Relaxed structures from a DFT study of a Si vacancy near the interface of nitrided SiO2 on the polar faces of 4H-SiC

They can include metastable forms and reference structures, such as a clean host or a free molecule. Learned potentials proposed many of the starting structures, and made any amorphous part.

A periodic cell (C83H3N13O62Si121, charge -2, net moment 2 μB), relaxed in r2SCAN:
282
Lattice="11.0972 0 0 -0.4268 11.089 0 -0.4669 -0.38 26.8402" pbc="T T T"
C 7.983 0.7 0.544
C 2.028 2.058 0.712
C 3.288 7.283 0.696
C 0.209 7.947 0.682
C 10.13 2.942 0.795
C 6.337 6.514 0.756
N 5.005 1.373 0.925
C 1.217 5.054 0.854
N 8.373 8.783 0.87
N 5.397 9.559 0.856
N 2.448 10.246 0.932
N 10.543 10.972 0.88
N 7.096 3.605 0.971
N 4.195 4.28 0.969
N 9.251 5.823 0.993
Si 9.733 1.135 1.314
Si 5.024 7.849 1.298
Si 1.993 8.545 1.336
Si 10.044 9.287 1.299
Si 7.098 9.996 1.26
Si 1.573 0.321 1.367
Si 6.68 1.901 1.366
Si 3.76 2.585 1.376
Si 0.764 3.333 1.436
Si 8.778 4.14 1.446
Si 5.843 4.774 1.448
Si 2.943 5.509 1.435
Si 8.046 7.075 1.409
Si 4.135 10.751 1.374
Si -0.155 6.249 1.471
C 1.573 0.378 3.239
C 9.685 1.137 3.199
C 6.712 1.852 3.249
C 4.988 7.769 3.203
C 1.992 8.487 3.215
C 10.121 9.235 3.198
C 7.12 10.022 3.166
C 3.712 2.585 3.264
C 0.745 3.331 3.295
C 8.833 4.091 3.304
C 5.858 4.824 3.306
C 2.884 5.557 3.296
C -0.111 6.285 3.301
C 7.971 7.059 3.262
C 4.137 10.728 3.254
Si 8.834 10.481 3.841
Si 6.277 0.13 3.889
Si 3.278 0.861 3.904
Si 0.298 1.598 3.89
Si 8.414 2.35 3.902
Si 5.428 3.086 3.91
Si 2.452 3.824 3.921
Si 10.55 4.571 3.938
Si 7.562 5.338 3.938
Si 4.583 6.058 3.914
Si 1.586 6.784 3.912
Si 9.688 7.534 3.939
Si 6.702 8.293 3.864
Si 3.7 8.999 3.876
Si 0.712 9.728 3.876
C 9.657 7.406 5.724
C 0.894 9.772 5.702
C 8.7 10.6 5.67
C 6.261 0.13 5.787
C 3.285 0.877 5.795
C 0.302 1.601 5.78
C 8.415 2.359 5.791
C 5.43 3.086 5.795
C 2.45 3.827 5.802
C 10.563 4.556 5.811
C 7.541 5.321 5.813
C 4.578 6.054 5.798
C 1.59 6.778 5.798
C 6.692 8.274 5.767
C 3.715 8.989 5.78
Si 1.563 0.354 6.412
Si 9.701 1.09 6.404
Si 6.712 1.851 6.415
Si 3.728 2.594 6.415
Si 0.734 3.327 6.412
Si 8.837 4.096 6.407
Si 5.854 4.818 6.423
Si 2.871 5.56 6.416
Si -0.152 6.341 6.403
Si 8.021 7.07 6.408
Si 5.003 7.777 6.417
Si 1.989 8.498 6.432
Si 7.14 9.98 6.41
Si 4.13 10.721 6.414
C 1.586 0.366 8.292
C 9.695 1.105 8.283
C 6.709 1.86 8.311
C 3.735 2.603 8.297
C 0.74 3.335 8.298
C 8.832 4.092 8.286
C 5.849 4.821 8.317
C 2.879 5.561 8.3
C -0.13 6.314 8.292
C 7.987 7.05 8.315
C 4.996 7.774 8.315
C 2.008 8.507 8.33
C 7.131 9.991 8.306
C 4.139 10.723 8.317
C 10.13 9.272 8.466
Si 7.997 0.621 8.929
Si 5 1.362 8.936
Si 2.033 2.072 8.89
Si 10.094 2.834 8.867
Si 7.137 3.593 8.931
Si 4.146 4.327 8.946
Si 1.156 5.104 8.887
Si 9.274 5.82 8.925
Si 6.289 6.553 8.938
Si 0.261 8.056 8.937
Si 8.465 8.787 8.922
Si 5.431 9.494 8.942
Si -0.55 10.942 8.929
Si 3.286 7.283 8.954
Si 2.422 10.23 8.951
C 10.088 2.843 10.725
C 7.993 0.633 10.84
C 4.996 1.365 10.841
C 2.051 2.073 10.759
C 7.141 3.597 10.836
C 1.169 5.104 10.759
C 9.274 5.807 10.844
C 6.278 6.544 10.846
C -0.099 -0.067 10.871
C 4.15 4.328 10.864
C 3.285 7.27 10.872
C 0.298 8.003 10.887
C 8.394 8.775 10.857
C 5.413 9.486 10.854
C 2.422 10.229 10.878
Si 0.735 3.336 11.155
Si 9.718 1.148 11.444
Si 6.706 1.87 11.44
Si 8.87 4.072 11.435
Si 7.991 7.056 11.441
Si 10.121 9.284 11.439
Si 1.586 0.4 11.507
Si 3.708 2.6 11.462
Si 5.869 4.824 11.475
Si 2.846 5.542 11.487
Si -0.114 6.282 11.489
Si 4.99 7.753 11.49
Si 1.983 8.491 11.495
Si 7.123 9.994 11.459
Si 4.138 10.724 11.463
C 0.737 3.328 12.886
C 6.686 1.886 13.32
C 8 7.056 13.319
C 9.724 1.177 13.355
C 3.692 2.612 13.383
C 8.902 4.053 13.369
C 5.907 4.834 13.403
C 2.828 5.505 13.439
C 4.973 7.726 13.426
C 1.975 8.489 13.395
C 10.116 9.314 13.392
C 7.111 10.014 13.358
C 4.139 10.715 13.366
C 1.597 0.42 13.516
C -0.127 6.25 13.462
Si 0.36 1.839 13.909
Si 8.409 2.363 13.934
Si 2.215 3.738 13.897
Si -0.372 4.385 13.907
Si 7.665 5.333 13.932
Si 3.689 8.986 13.941
Si 8.811 10.554 13.949
Si 6.258 0.161 13.95
Si 3.335 0.889 14.017
Si 5.425 3.129 13.989
Si 9.681 7.588 13.957
Si 6.704 8.266 13.979
Si 4.555 5.968 14.055
Si 1.568 6.734 14.085
Si 0.717 9.748 14.073
C 0.738 3.304 15.208
H 6.712 8.257 15.463
O 8.385 2.2 15.583
O 7.948 5.45 15.559
O 3.501 8.944 15.574
O 8.561 10.741 15.597
N 6.304 0.411 15.705
O 3.642 0.973 15.651
O 4.556 5.689 15.708
N 9.512 7.776 15.683
N 5.38 3.107 15.762
N 0.741 9.435 15.839
N 1.635 6.799 15.879
Si 7.927 0.757 16.194
Si 5.064 1.468 16.297
H 0.724 3.281 16.298
Si 2.138 8.443 16.296
Si 8.987 6.324 16.436
Si 5.012 4.498 16.73
O 10.354 5.448 16.733
Si -0.617 8.777 16.705
Si 0.611 6.264 17.184
O 6.118 5.169 17.73
O 0.03 7.69 17.746
O 7.924 0.869 17.78
O 3.914 3.937 17.838
O 8.223 6.778 17.764
O 2.593 8.428 17.833
O 9.758 9.688 17.842
O 4.912 1.521 17.921
Si 6.874 6.35 18.524
O 1.163 5.661 18.617
O 5.951 7.676 18.698
O 0.28 0.655 18.832
Si 3.999 2.594 18.751
O 2.515 1.994 18.974
Si 10.008 10.473 19.222
Si 7.623 0.388 19.278
O 6.03 10.341 19.333
Si 2.467 8.858 19.364
O 2.075 10.428 19.389
Si 1.72 0.746 19.575
Si 5.535 8.838 19.747
O 9.004 -0.234 19.802
O 7.429 5.813 19.94
Si 0.679 6.382 20.026
O 3.946 8.783 20.006
O 7.406 1.737 20.14
O 10.136 6.222 20.119
O 1.432 7.842 20.106
O 4.625 2.811 20.219
O -0.379 9.813 20.564
Si 8.799 5.525 20.754
O 8.921 3.895 20.866
O 6.227 8.445 21.147
O 1.406 0.874 21.174
Si 7.913 2.71 21.345
O 1.183 5.652 21.387
Si 5.122 2.614 21.741
Si 0.204 10.678 21.833
O 6.541 3.385 21.907
O 5.438 1.071 22.148
O 8.566 6.141 22.218
O 7.594 10.422 22.159
O 8.647 1.833 22.494
Si 6.603 9.203 22.509
O 3.97 3.111 22.741
O 10.517 0.044 22.775
O 1.262 9.91 22.789
Si 8.961 0.326 23.011
Si 1.278 5.781 22.995
O 5.306 9.811 23.247
O 2.325 6.926 23.436
Si 5.28 0.241 23.534
O 1.823 4.37 23.533
Si 7.725 6.604 23.499
O 7.334 8.159 23.454
O 6.394 5.697 23.657
O -0.117 6.119 23.72
O 3.716 0.228 23.853
Si 3.173 3.656 24.032
Si 2.034 10.361 24.154
O 8.607 0.002 24.569
O 4.583 7.314 24.633
O 6.141 0.873 24.767
O 4.193 4.677 24.755
Si 5.287 5.862 24.819
O 8.632 6.529 24.809
Si 2.989 7.521 24.781
O 2.578 9.06 24.912
O 1.5 0.134 25.109
O 2.639 2.526 25.051
Si 10.123 6.044 25.101
O -0.058 2.154 25.201
O 8.273 2.358 25.336
O 9.978 4.458 25.436
Si 7.597 0.863 25.53
Si 1.417 1.651 25.691
Si 9.733 2.906 25.829
O 2.55 6.696 26.107
O -0.281 7.143 26.101
O 6.106 5.875 26.195
H 0.803 4.671 26.605

A periodic cell (C83H3N13O62Si121, net moment 2 μB), relaxed in r2SCAN:
282
Lattice="11.0972 0 0 -0.4268 11.089 0 -0.4669 -0.38 26.8402" pbc="T T T"
C 7.988 0.7 0.54
C 2.031 2.061 0.714
C 3.289 7.287 0.693
C 0.212 7.945 0.661
C 10.132 2.94 0.793
C 6.34 6.512 0.756
N 5.009 1.376 0.926
C 1.217 5.058 0.862
N 8.372 8.781 0.861
N 5.406 9.563 0.863
N 2.454 10.25 0.939
N 10.549 10.975 0.871
N 7.097 3.605 0.974
N 4.196 4.283 0.977
N 9.251 5.82 1.003
Si 7.106 10.002 1.243
Si 9.735 1.133 1.297
Si 5.027 7.851 1.282
Si 1.995 8.55 1.324
Si 10.048 9.287 1.25
Si 1.579 0.325 1.352
Si 6.685 1.899 1.353
Si 3.761 2.586 1.366
Si 0.766 3.333 1.425
Si 8.78 4.132 1.431
Si 5.845 4.774 1.44
Si 2.946 5.514 1.427
Si 8.05 7.074 1.395
Si 4.143 10.756 1.362
Si -0.158 6.252 1.457
C 10.13 9.235 3.145
C 1.579 0.377 3.244
C 9.694 1.127 3.203
C 6.719 1.849 3.244
C 4.991 7.772 3.201
C 1.989 8.498 3.222
C 7.137 10.02 3.175
C 3.718 2.587 3.264
C 0.747 3.338 3.294
C 8.837 4.081 3.3
C 5.861 4.825 3.307
C 2.883 5.563 3.295
C -0.12 6.294 3.309
C 7.982 7.057 3.272
C 4.15 10.729 3.251
Si 0.7 9.734 3.845
Si 8.86 10.467 3.811
Si 6.293 0.129 3.878
Si 3.29 0.86 3.89
Si 0.305 1.607 3.881
Si 8.42 2.338 3.889
Si 5.436 3.082 3.902
Si 2.458 3.828 3.914
Si 10.549 4.572 3.922
Si 7.567 5.327 3.92
Si 4.585 6.06 3.906
Si 1.59 6.788 3.904
Si 9.694 7.562 3.877
Si 6.698 8.293 3.855
Si 3.701 9.005 3.864
C 8.996 10.33 5.744
C 6.328 0.107 5.784
C 3.281 0.84 5.786
C 0.311 1.625 5.774
C 8.447 2.301 5.787
C 5.449 3.079 5.792
C 2.454 3.835 5.798
C 10.546 4.619 5.803
C 7.593 5.338 5.802
C 4.582 6.059 5.794
C 1.586 6.794 5.794
C 9.732 7.751 5.788
C 6.678 8.274 5.766
C 3.661 9.008 5.774
C 0.516 9.688 5.77
C 10.114 9.262 6.036
Si 1.538 0.344 6.394
Si 9.743 1.034 6.394
Si 6.732 1.837 6.417
Si 3.728 2.588 6.41
Si 0.736 3.362 6.408
Si 8.852 4.069 6.405
Si 5.867 4.827 6.42
Si 2.873 5.567 6.414
Si -0.139 6.388 6.41
Si 8.004 7.096 6.413
Si 4.969 7.785 6.416
Si 1.924 8.524 6.421
Si 7.208 9.952 6.403
Si 4.159 10.713 6.41
C 1.618 0.387 8.274
C 9.738 1.025 8.28
C 6.734 1.838 8.308
C 3.746 2.606 8.288
C 0.735 3.36 8.288
C 8.839 4.06 8.277
C 5.847 4.811 8.308
C 2.866 5.576 8.292
C -0.168 6.385 8.286
C 7.959 7.012 8.306
C 4.97 7.781 8.309
C 1.929 8.546 8.318
C 7.213 9.952 8.304
C 4.172 10.719 8.307
Si 8.023 0.596 8.94
Si 5.014 1.363 8.937
Si 2.044 2.1 8.884
Si 10.112 2.805 8.866
Si 7.138 3.579 8.934
Si 4.141 4.333 8.943
Si 1.142 5.144 8.887
Si 9.26 5.793 8.925
Si 6.253 6.539 8.939
Si 5.457 9.481 8.945
Si 2.445 10.245 8.947
Si 3.242 7.301 8.951
Si 0.137 8.168 8.985
Si 8.477 8.681 8.993
Si -0.449 10.933 8.996
C 2.046 2.08 10.748
C 10.087 2.834 10.717
C 1.153 5.124 10.75
C 7.998 0.63 10.84
C 4.997 1.371 10.834
C 7.138 3.597 10.83
C 9.264 5.803 10.833
C 6.269 6.548 10.839
C 5.421 9.488 10.847
C -0.098 -0.085 10.89
C 4.142 4.338 10.854
C 3.265 7.286 10.86
C 0.256 8.046 10.887
C 8.414 8.777 10.877
C 2.428 10.242 10.865
Si 0.731 3.345 11.152
Si 6.705 1.873 11.446
Si 8.864 4.065 11.439
Si 1.601 0.409 11.522
Si 9.712 1.152 11.457
Si 3.707 2.608 11.463
Si 5.862 4.825 11.479
Si 2.837 5.554 11.487
Si -0.134 6.291 11.491
Si 7.983 7.043 11.455
Si 4.98 7.758 11.492
Si 1.974 8.514 11.491
Si 10.112 9.296 11.528
Si 7.119 10.002 11.473
Si 4.145 10.732 11.464
C 0.733 3.337 12.879
C 6.684 1.889 13.318
C 7.994 7.06 13.319
C 9.724 1.18 13.356
C 3.689 2.619 13.375
C 8.9 4.056 13.363
C 5.902 4.837 13.397
C 2.822 5.513 13.428
C 4.964 7.729 13.417
C 1.963 8.497 13.38
C 10.107 9.325 13.426
C 7.108 10.016 13.361
C 4.137 10.719 13.359
C 1.596 0.427 13.511
C -0.133 6.263 13.45
Si 0.359 1.85 13.91
Si 8.404 2.367 13.94
Si 2.213 3.746 13.893
Si -0.375 4.392 13.907
Si 7.66 5.333 13.938
Si 3.681 8.991 13.936
Si 6.254 0.167 13.96
Si 3.336 0.897 14.018
Si 5.421 3.134 13.995
Si 9.672 7.589 13.977
Si 6.693 8.268 13.984
Si 8.8 10.564 13.973
Si 4.548 5.97 14.058
Si 1.564 6.742 14.088
Si 0.718 9.755 14.093
C 0.738 3.313 15.202
H 6.698 8.254 15.466
O 3.638 0.978 15.644
O 8.381 2.206 15.582
O 7.952 5.451 15.554
O 3.488 8.949 15.562
O 8.549 10.752 15.607
N 6.298 0.419 15.705
O 4.548 5.689 15.701
N 9.504 7.778 15.69
N 5.374 3.113 15.758
N 0.74 9.436 15.841
N 1.633 6.803 15.869
Si 7.917 0.769 16.212
Si 5.056 1.476 16.305
H 0.724 3.288 16.291
Si 2.138 8.443 16.307
Si 8.987 6.32 16.447
Si 5.007 4.505 16.738
O 10.361 5.447 16.714
Si -0.62 8.779 16.717
Si 0.615 6.26 17.186
O 6.119 5.178 17.721
O 0.035 7.687 17.74
O 7.91 0.883 17.791
O 3.91 3.94 17.836
O 8.227 6.771 17.77
O 2.604 8.421 17.834
O 9.757 9.691 17.844
O 4.907 1.528 17.923
Si 6.874 6.35 18.535
O 1.167 5.657 18.611
O 5.958 7.678 18.7
O 0.285 0.653 18.835
Si 3.996 2.601 18.762
O 2.517 1.995 18.982
Si 10.011 10.476 19.229
Si 7.62 0.392 19.294
O 6.03 10.343 19.34
Si 2.473 8.855 19.37
O 2.078 10.423 19.379
Si 1.725 0.742 19.579
O 9.006 -0.231 19.803
Si 5.539 8.838 19.754
O 7.434 5.805 19.943
Si 0.688 6.375 20.027
O 3.95 8.779 20.011
O 10.146 6.214 20.121
O 1.435 7.837 20.101
O 7.407 1.74 20.155
O 4.632 2.824 20.223
O -0.378 9.807 20.566
Si 8.807 5.523 20.758
O 8.929 3.896 20.881
O 1.418 0.862 21.18
O 6.233 8.441 21.152
Si 7.92 2.713 21.357
O 1.204 5.644 21.384
Si 5.129 2.62 21.744
Si 0.21 10.67 21.834
O 6.548 3.386 21.922
O 5.434 1.073 22.149
O 8.572 6.153 22.218
O 7.593 10.425 22.163
O 8.655 1.835 22.508
Si 6.605 9.205 22.511
O 10.525 0.039 22.78
O 3.981 3.117 22.752
O 1.262 9.899 22.799
Si 8.97 0.325 23.006
Si 1.296 5.776 22.988
O 5.305 9.809 23.25
O 2.343 6.92 23.441
Si 5.277 0.239 23.528
O 1.831 4.37 23.55
Si 7.729 6.614 23.495
O 7.334 8.167 23.468
O 6.4 5.703 23.665
O -0.104 6.118 23.71
O 3.716 0.226 23.865
Si 3.185 3.659 24.038
Si 2.037 10.354 24.156
O 8.62 0.006 24.572
O 4.59 7.316 24.682
O 6.138 0.87 24.77
O 4.201 4.678 24.777
Si 5.297 5.86 24.825
O 8.639 6.531 24.809
Si 2.993 7.521 24.785
O 2.576 9.056 24.93
O 1.507 0.128 25.125
O 2.651 2.531 25.067
Si 10.131 6.043 25.078
O -0.052 2.153 25.204
O 8.27 2.365 25.345
O 9.986 4.463 25.45
Si 7.598 0.864 25.509
Si 1.425 1.65 25.678
Si 9.736 2.907 25.815
O 2.537 6.696 26.115
O -0.266 7.131 26.096
O 6.127 5.862 26.205
H 0.797 4.683 26.612

A periodic cell (C83H3N13O62Si121, charge -1, net moment 3 μB), relaxed in r2SCAN:
282
Lattice="11.0972 0 0 -0.4268 11.089 0 -0.4669 -0.38 26.8402" pbc="T T T"
C 7.984 0.703 0.545
C 2.027 2.061 0.713
C 3.287 7.287 0.696
C 0.209 7.95 0.686
C 10.129 2.943 0.796
C 6.339 6.517 0.758
N 5.005 1.377 0.927
C 1.216 5.059 0.861
N 8.374 8.786 0.879
N 5.399 9.564 0.861
N 2.448 10.25 0.937
N 10.543 10.972 0.889
N 7.096 3.608 0.974
N 4.194 4.284 0.973
N 9.251 5.826 1.002
Si 9.731 1.137 1.312
Si 5.025 7.853 1.292
Si 1.994 8.549 1.335
Si 10.045 9.29 1.299
Si 7.099 10.003 1.258
Si 1.575 0.325 1.365
Si 6.681 1.903 1.361
Si 3.759 2.588 1.371
Si 0.764 3.335 1.432
Si 8.778 4.14 1.441
Si 5.843 4.777 1.444
Si 2.944 5.514 1.432
Si 8.048 7.078 1.409
Si 4.135 10.756 1.37
Si -0.157 6.252 1.471
C 1.574 0.382 3.243
C 9.685 1.14 3.203
C 6.711 1.855 3.249
C 4.991 7.772 3.203
C 1.992 8.492 3.22
C 10.123 9.243 3.209
C 7.122 10.026 3.173
C 3.713 2.59 3.263
C 0.746 3.336 3.295
C 8.832 4.092 3.304
C 5.858 4.828 3.306
C 2.883 5.562 3.297
C -0.116 6.291 3.312
C 7.978 7.061 3.273
C 4.138 10.732 3.254
Si 8.834 10.489 3.848
Si 6.276 0.135 3.886
Si 3.28 0.866 3.9
Si 0.298 1.602 3.887
Si 8.412 2.353 3.898
Si 5.428 3.088 3.906
Si 2.454 3.828 3.918
Si 10.549 4.569 3.931
Si 7.56 5.337 3.931
Si 4.584 6.062 3.91
Si 1.589 6.788 3.911
Si 9.693 7.55 3.922
Si 6.701 8.299 3.863
Si 3.703 9.003 3.872
Si 0.716 9.736 3.883
C 9.657 7.399 5.747
C 0.877 9.771 5.716
C 8.712 10.594 5.685
C 6.261 0.134 5.787
C 3.287 0.881 5.794
C 0.301 1.608 5.778
C 8.414 2.364 5.79
C 5.433 3.092 5.794
C 2.45 3.831 5.801
C 10.558 4.564 5.81
C 7.549 5.327 5.811
C 4.581 6.058 5.798
C 1.594 6.782 5.801
C 6.691 8.279 5.771
C 3.716 8.993 5.779
Si 1.565 0.36 6.402
Si 9.699 1.097 6.396
Si 6.711 1.854 6.413
Si 3.73 2.598 6.412
Si 0.737 3.33 6.409
Si 8.836 4.094 6.407
Si 5.853 4.821 6.422
Si 2.877 5.56 6.416
Si -0.124 6.32 6.418
Si 7.988 7.066 6.424
Si 4.998 7.78 6.418
Si 1.993 8.505 6.427
Si 7.136 9.989 6.407
Si 4.13 10.725 6.411
C 1.585 0.365 8.286
C 9.692 1.105 8.278
C 6.708 1.859 8.31
C 3.735 2.601 8.295
C 0.739 3.333 8.296
C 8.83 4.091 8.285
C 5.848 4.818 8.316
C 2.88 5.558 8.3
C -0.127 6.303 8.297
C 7.978 7.042 8.319
C 4.994 7.773 8.315
C 2.01 8.505 8.328
C 7.124 9.991 8.305
C 4.136 10.723 8.315
C 10.122 9.254 8.485
Si -0.116 -0.111 8.924
Si 7.991 0.623 8.931
Si 4.999 1.362 8.938
Si 2.035 2.074 8.889
Si 10.094 2.836 8.867
Si 7.134 3.591 8.934
Si 4.146 4.324 8.949
Si 1.165 5.092 8.893
Si 9.271 5.809 8.932
Si 6.275 6.544 8.945
Si 0.294 8.019 8.946
Si 8.415 8.77 8.93
Si 5.421 9.493 8.945
Si 3.289 7.278 8.957
Si 2.425 10.231 8.953
C 10.088 2.837 10.723
C 7.99 0.631 10.837
C 4.994 1.364 10.84
C 2.048 2.068 10.756
C 7.14 3.595 10.836
C 1.168 5.102 10.76
C 9.273 5.802 10.842
C 6.275 6.542 10.848
C 8.404 8.775 10.849
C -0.105 -0.087 10.855
C 4.149 4.326 10.864
C 3.283 7.268 10.871
C 0.29 8.007 10.879
C 5.412 9.483 10.853
C 2.423 10.227 10.874
Si 0.734 3.332 11.158
Si 9.712 1.144 11.441
Si 6.702 1.87 11.444
Si 8.867 4.065 11.44
Si 7.99 7.048 11.444
Si 1.59 0.394 11.506
Si 3.706 2.598 11.466
Si 5.867 4.82 11.481
Si 2.847 5.539 11.493
Si -0.117 6.274 11.494
Si 4.988 7.75 11.496
Si 1.986 8.492 11.495
Si 10.12 9.279 11.465
Si 7.119 9.996 11.46
Si 4.139 10.724 11.466
C 0.735 3.326 12.886
C 9.725 1.172 13.347
C 6.685 1.883 13.319
C 7.999 7.056 13.315
C 3.69 2.609 13.382
C 8.902 4.05 13.367
C 5.905 4.831 13.403
C 2.827 5.502 13.439
C 4.97 7.723 13.426
C 1.972 8.485 13.388
C 10.114 9.312 13.393
C 7.111 10.009 13.354
C 4.138 10.712 13.364
C 1.594 0.416 13.508
C -0.127 6.25 13.458
Si 0.359 1.837 13.909
Si 8.408 2.359 13.934
Si 2.214 3.734 13.899
Si -0.373 4.381 13.91
Si 7.664 5.33 13.934
Si 3.687 8.983 13.94
Si 6.256 0.159 13.953
Si 3.334 0.887 14.017
Si 5.424 3.126 13.994
Si 9.679 7.584 13.962
Si 6.701 8.263 13.98
Si 8.807 10.552 13.951
Si 4.554 5.964 14.061
Si 1.569 6.732 14.09
Si 0.717 9.744 14.077
C 0.736 3.299 15.208
H 6.713 8.256 15.463
O 3.64 0.969 15.647
O 8.388 2.194 15.578
O 7.951 5.451 15.554
O 3.494 8.944 15.569
O 8.558 10.738 15.593
N 6.302 0.409 15.703
O 4.555 5.685 15.708
N 9.508 7.777 15.681
N 5.378 3.104 15.762
N 0.738 9.433 15.834
N 1.634 6.798 15.876
Si 7.925 0.754 16.199
Si 5.06 1.465 16.301
H 0.721 3.275 16.298
Si 2.136 8.442 16.301
Si 8.987 6.323 16.44
Si 5.013 4.496 16.736
O 10.357 5.447 16.722
Si -0.62 8.778 16.707
Si 0.612 6.261 17.187
O 6.123 5.17 17.726
O 0.03 7.689 17.74
O 7.921 0.868 17.782
O 3.916 3.935 17.839
O 8.223 6.777 17.764
O 2.593 8.428 17.833
O 9.756 9.69 17.839
O 4.909 1.518 17.922
Si 6.874 6.35 18.529
O 1.163 5.66 18.616
O 5.953 7.675 18.697
O 0.282 0.653 18.83
Si 3.998 2.593 18.758
O 2.515 1.993 18.975
Si 10.009 10.473 19.224
Si 7.622 0.387 19.283
O 6.03 10.341 19.333
Si 2.468 8.858 19.368
O 2.077 10.427 19.388
Si 1.721 0.744 19.576
Si 5.536 8.837 19.749
O 9.005 -0.236 19.802
O 7.432 5.812 19.942
Si 0.681 6.38 20.03
O 3.947 8.779 20.006
O 7.407 1.738 20.142
O 10.138 6.22 20.119
O 1.431 7.84 20.104
O 4.627 2.811 20.222
O -0.378 9.81 20.563
Si 8.802 5.524 20.756
O 8.924 3.894 20.868
O 6.229 8.444 21.148
O 1.407 0.871 21.176
Si 7.916 2.71 21.346
O 1.187 5.652 21.391
Si 5.125 2.616 21.744
Si 0.205 10.675 21.833
O 6.545 3.386 21.909
O 5.438 1.072 22.151
O 8.57 6.142 22.221
O 7.59 10.425 22.16
O 8.651 1.835 22.497
Si 6.603 9.204 22.509
O 3.978 3.116 22.748
O 10.518 0.039 22.776
O 1.262 9.907 22.793
Si 8.963 0.326 23.008
Si 1.286 5.782 22.997
O 5.304 9.809 23.249
O 2.337 6.925 23.438
Si 5.279 0.24 23.533
O 1.828 4.372 23.541
Si 7.728 6.608 23.498
O 7.335 8.163 23.456
O 6.397 5.701 23.663
O -0.108 6.124 23.727
O 3.715 0.229 23.858
Si 3.179 3.66 24.037
Si 2.034 10.36 24.155
O 8.611 0.006 24.57
O 4.588 7.317 24.66
O 6.138 0.871 24.771
O 4.198 4.679 24.768
Si 5.293 5.863 24.825
O 8.634 6.533 24.811
Si 2.992 7.524 24.784
O 2.576 9.06 24.92
O 1.502 0.134 25.115
O 2.644 2.53 25.059
Si 10.125 6.048 25.099
O -0.056 2.157 25.203
O 8.271 2.363 25.341
O 9.98 4.464 25.447
Si 7.597 0.864 25.522
Si 1.42 1.653 25.686
Si 9.733 2.909 25.825
O 2.542 6.698 26.111
O -0.284 7.146 26.11
O 6.119 5.872 26.202
H 0.797 4.682 26.612
